First-principles data

RPBE//rev-vdW-DF2 predicts that the reaction AlH3(N(CH3)3)* → AlH3* + N(CH3)3* on Al/Sc-terminated Al3Sc(111) precovered with 3.0 (Cp) per nm² (2.03 nm² surface supercell) (remark: the surface itself rearranges; may include a further rebuilding of the surface; no saddle was found on the path) has a barrier along the proposed path, relative to the adsorbed reactant of 0.41 eV.